Computed values

formula	space group	case	method	remark	result	experiment
TiCoNiZn	F-43m	Pd_Co, 1 of 8 replaced	DFT-PBEsol	-	DOS near EF (about ±0.4 eV) 0.775 states/eV per atom; spin polarisation near the Fermi level 1.69 %	-
VCo3	Pm-3m	Cd_Co, 1 of 24 replaced	DFT-r2SCAN	-	DOS near EF (about ±0.4 eV) 0.818 states/eV per atom	-
HfZr2V2N5	R-3m	Va_N^0 (next to 6 Zr), periodic cell with 40 atoms	DFT-PBEsol	-	DOS near EF (about ±0.4 eV) 0.477 states/eV per atom; spin polarisation near the Fermi level -1.07 %; net spin magnetisation per cell 0.959 μB; maximum local spin moment 1.024 μB	-
Hf4Co7Si6	Im-3m	-	v2-sregTM	-	DOS near EF (about ±0.4 eV) 0.509 states/eV per atom	-
SrPdNiZn	R3m	Pd_Ni^0, periodic cell with 32 atoms	DFT-r2SCAN	-	DOS near EF (about ±0.4 eV) 0.465 states/eV per atom	-
BaLaPd2As2	P-3m1	Vac_La^0, periodic cell with 24 atoms	DFT-PBEsol	-	DOS near EF (about ±0.4 eV) 0.708 states/eV per atom	-
Fe3Ni5	Cmmm	Ru substituting for Fe (next to 4 Fe and 8 Ni), 1 in 12	r²SCAN+rVV10	-	DOS near EF (about ±0.4 eV) 0.639 states/eV per atom; spin polarisation near the Fermi level -49.61 %; net spin magnetisation per cell 48.07 μB; maximum local spin moment 3.135 μB	-
Ni5Si2	Cccm	-	DFT (LDA)	-	DOS near EF (about ±0.4 eV) 0.594 states/eV per atom	-
Sc3SnN2	P6_3/mmc	Sn_i^0, periodic cell with 36 atoms	r²SCAN+SOC	-	DOS near EF (about ±0.4 eV) 0.265 states/eV per atom	-
Mo2C	P-31m	Si_C (site 1 of 2), 1 of 9 replaced	DFT-r2SCAN	-	DOS near EF (about ±0.4 eV) 0.570 states/eV per atom	-
NbFeB4	P6/mmm	Vac_Fe^0, periodic cell with 24 atoms	MS0	-	DOS near EF (about ±0.4 eV) 0.293 states/eV per atom	-
TiMo3Se8	Pmm2	As_Se (site 3 of 4), 1 of 16 replaced	r²SCAN+rVV10	-	DOS near EF (about ±0.4 eV) 0.467 states/eV per atom	-
Ba2Si3Ge	Imm2	-	SOGGA	-	DOS near EF (about ±0.4 eV) 0.518 states/eV per atom; ΔE_mix vs. P6/mmm BaSi2 and P6/mmm BaGe2 14.58 meV/atom	-
MnO	P-62m	-	DFT (LDA)	-	DOS near EF (about ±0.4 eV) 1.046 states/eV per atom; maximum local spin moment 3.933 μB	MnO (Fm-3m): ordered moment 4.79 μB (for Mn)
MnFe6Pt2Ni	P4mm	Cr_Fe (next to 8 Fe and 4 Ni), Cr doping level: 16.7%	DFT-PBEsol	doubtful	DOS near EF (about ±0.4 eV) 1.141 states/eV per atom; spin polarisation near the Fermi level -10.25 %; net spin magnetisation per cell 8.964 μB; maximum local spin moment 2.742 μB	-
MnGa	R-3m	Si_Ga (site 1 of 3), 1 of 13 replaced	BEEF-vdW	-	DOS near EF (about ±0.4 eV) 0.668 states/eV per atom; spin polarisation near the Fermi level -0.92 %; maximum local spin moment 2.696 μB	-
TaTcIrAl	F-43m	-	DFT-r2SCAN	-	DOS near EF (about ±0.4 eV) 0.045 states/eV per atom	-
YPd5Si	P4/mmm	Ni_Pd (12-fold site), 1 of 20 replaced	r²SCAN+rVV10	-	DOS near EF (about ±0.4 eV) 0.175 states/eV per atom	-
V2Ni13	P-1	-	DFT (LDA)	-	DOS near EF (about ±0.4 eV) 1.325 states/eV per atom	-
Au2AgInSb	P3m1	Ag_Sb^0, periodic cell with 30 atoms	OFR2	-	DOS near EF (about ±0.4 eV) 0.352 states/eV per atom	-
YCuSi	P6_3/mmc	Sc_Y, 1 of 8 replaced	MS1	-	DOS near EF (about ±0.4 eV) 0.423 states/eV per atom	-
Ta2AlC	R3m	Ta_i^0, periodic cell with 28 atoms	r²SCAN+SOC	-	DOS near EF (about ±0.4 eV) 0.334 states/eV per atom	-
SrAu11Cu	P-1	Vac_Au^0 (next to 10 Au), periodic cell with 26 atoms	DFT-r2SCAN	-	DOS near EF (about ±0.4 eV) 0.255 states/eV per atom	-
PtAgBi2	P-3m1	-	DFT-r2SCAN	-	DOS near EF (about ±0.4 eV) 0.359 states/eV per atom	-